Computed values

According to PBEsol on HSE06 geometries, an Ir atom occupying a Si lattice site (Ir_Si) in α-quartz silicon dioxide (charge -2, spin 1/2, about C1 symmetry) has a net spin on all the Ir atoms of 0.74 electrons, a net spin on all the O atoms of 0.25 electrons and a net spin on all the Si atoms of 0.01 electrons.